[PBEsol] Mg₃HgS₂Se₂ (P3m1, no. 156): density = 4.110 g/cm³, mean distance to the nearest neighbour = 2.509 Å, lattice constant a = 4.153 Å, lattice constant c = 13.41 Å, mean distance from the Mg site to its 4 nearest neighbours = 2.530 Å
[PBEsol] Co3NiSi4 (R3): density = 6.719 g/cm³, mean distance to the nearest neighbour = 2.313 Å, lattice constant a = 6.231 Å, lattice constant c = 7.669 Å, mean distance from the Ni site to its 13 nearest neighbours = 2.526 Å
[PBE] cubic perovskite HgCsF₃, biaxial ε_∥ = -1%, (001) plane: density = 6.428 g/cm³, mean distance to the nearest neighbour = 2.513 Å, shortest distance from Cs to its first shell of neighbours = 3.271 Å, longest distance from Cs to its first shell of neighbours = 3.302 Å, strain normal to the (001) plane = 0.879 %
[PBEsol] GeSiAs₂O (Cc, no. 9): density = 4.340 g/cm³, mean distance to the nearest neighbour = 1.981 Å, lattice constant a = 10.53 Å, lattice constant b = 6.351 Å, lattice constant c = 6.099 Å, β of the conventional cell = 90.41 °
[PBE] Pb₂CoTeO₆ (Fm-3m, no. 225), biaxial ε_∥ = +3%, (001) plane (remark: not the ground state): density = 8.562 g/cm³, mean distance to the nearest neighbour = 2.139 Å, shortest distance from Pb to its first shell of neighbours = 2.855 Å, longest distance from Pb to its first shell of neighbours = 2.942 Å, strain normal to the (001) plane = -3.311 %; vs experiment: unstrained Pb2CoTeO6 (cubic, Fm-3m): density 8.994 g/cm³ (single crystal, X-ray density from cell)
[PBE] BaPbTi2O6 (P4/mmm): density = 6.951 g/cm³, mean distance to the nearest neighbour = 2.157 Å, lattice constant a = 4.004 Å, lattice constant c = 7.992 Å, mean distance from the Ti site to its 6 nearest neighbours = 2.001 Å
[PBEsol] SnN (Fm-3m, no. 225): density = 7.795 g/cm³, mean distance to the nearest neighbour = 2.418 Å, lattice constant a = 4.836 Å, mean distance from the Sn site to its 6 nearest neighbours = 2.418 Å
[PBEsol] WSi₄C₅ (R3m, no. 160): density = 5.464 g/cm³, mean distance to the nearest neighbour = 1.899 Å, lattice constant a = 3.086 Å, lattice constant c = 39.38 Å, mean distance from the W site to its 4 nearest neighbours = 2.040 Å
[PBEsol] zinc-blende cadmium telluride (F-43m, no. 216): density = 5.883 g/cm³, mean distance to the nearest neighbour = 2.802 Å, lattice constant a = 6.471 Å, mean distance from the Cd site to its 4 nearest neighbours = 2.802 Å; vs experiment: density 5.86 g/cm³ (300 K), a = 6.482 Å (zincblende, 298 K)
[PBEsol] Al₂GaScO₆ (R3, no. 146), R3 atomic arrangement with 38% mixed pairs: density = 4.605 g/cm³, mean distance to the nearest neighbour = 1.897 Å, lattice constant a = 4.968 Å, lattice constant c = 26.78 Å
[PBEsol] Pb₂Cs₂I₃Br₃ (Pmm2, no. 25): density = 4.821 g/cm³, mean distance to the nearest neighbour = 3.184 Å, lattice constant a = 6.067 Å, lattice constant b = 8.541 Å, lattice constant c = 8.646 Å, mean distance from the I site to its 2 nearest neighbours = 3.107 Å
[LDA] Rh₅Mo (Cm, no. 8): density = 12.50 g/cm³, mean distance to the nearest neighbour = 2.633 Å, lattice constant a = 9.833 Å, lattice constant b = 2.691 Å, lattice constant c = 6.324 Å, β of the conventional cell = 104.2 °
[PBEsol] half-Heusler MgCuBi (F-43m), +1.5% biaxial strain in the (110) plane: density = 7.616 g/cm³, mean distance to the nearest neighbour = 2.744 Å, shortest distance from Bi to its first shell of neighbours = 2.744 Å, longest distance from Bi to its first shell of neighbours = 2.776 Å, strain normal to the (110) plane = -1.192 %
[PBE] CsMgBr₃ (cesium magnesium tribromide) (P6₃/mmc, no. 194): density = 3.761 g/cm³, mean distance to the nearest neighbour = 2.939 Å, lattice constant a = 7.824 Å, lattice constant c = 6.611 Å, mean distance from the Mg site to its 6 nearest neighbours = 2.695 Å
[PBEsol] NbTaLi₂O₆ (Fm-3m, no. 225): density = 5.257 g/cm³, mean distance to the nearest neighbour = 2.125 Å, lattice constant a = 7.856 Å, mean distance from the Li site to its 12 nearest neighbours = 2.777 Å
[PBEsol] Be₂HgSeTe₂ (Imm2, no. 44): density = 6.367 g/cm³, mean distance to the nearest neighbour = 2.425 Å, lattice constant a = 4.014 Å, lattice constant b = 4.059 Å, lattice constant c = 17.70 Å, mean distance from the Be site to its 4 nearest neighbours = 2.407 Å
[PBEsol] NiPdGeSi (Pmc2₁, no. 26): density = 7.968 g/cm³, mean distance to the nearest neighbour = 2.351 Å, lattice constant a = 3.433 Å, lattice constant b = 5.956 Å, lattice constant c = 5.418 Å, mean distance from the Pd site to its 10 nearest neighbours = 2.657 Å
[PBE+D3(BJ)] SnTaTe₄ (P3m1, no. 156): density = 7.866 g/cm³, mean distance to the nearest neighbour = 2.866 Å, lattice constant a = 3.843 Å, lattice constant c = 13.37 Å, mean distance from the Ta site to its 6 nearest neighbours = 2.823 Å
[PBE] EuPd2PAs (P4mm): density = 8.340 g/cm³, mean distance to the nearest neighbour = 2.598 Å, lattice constant a = 4.181 Å, lattice constant c = 5.362 Å, mean distance from the Eu site to its 16 nearest neighbours = 3.302 Å
[PBEsol] cesium-I: density = 2.032 g/cm³, mean distance to the nearest neighbour = 5.206 Å, lattice constant a = 6.012 Å, mean distance from the Cs site to its 8 nearest neighbours = 5.206 Å; vs experiment: density 1.873 g/cm³ (bcc, 293 K), a = 6.14 Å
[PBE+D3(BJ)] NbScP₂I₂ (P2/m, no. 10): density = 5.213 g/cm³, mean distance to the nearest neighbour = 2.591 Å, lattice constant a = 6.178 Å, lattice constant b = 3.662 Å, lattice constant c = 6.433 Å, β of the conventional cell = 96.81 °
[PBE] AlCo₄Ge (P-6m2, no. 187): density = 7.978 g/cm³, mean distance to the nearest neighbour = 2.367 Å, lattice constant a = 4.038 Å, lattice constant c = 4.943 Å, mean distance from the Al site to its 11 nearest neighbours = 2.520 Å
[PBEsol] InAgO (Cmme): density = 7.400 g/cm³, mean distance to the nearest neighbour = 2.154 Å, lattice constant a = 6.899 Å, lattice constant b = 8.680 Å, lattice constant c = 3.578 Å, mean distance from the Ag site to its 2 nearest neighbours = 2.107 Å
[PBE] CsPbCl₃ (cesium lead trichloride) (I4/mcm, no. 140): density = 4.041 g/cm³, mean distance to the nearest neighbour = 3.035 Å, lattice constant a = 7.959 Å, lattice constant c = 11.59 Å, shortest distance from Pb to another atom = 2.891 Å; vs experiment: CsPbCl3 (cubic perovskite, Pm-3m): density 4.168 g/cm³ (323 K, X-ray)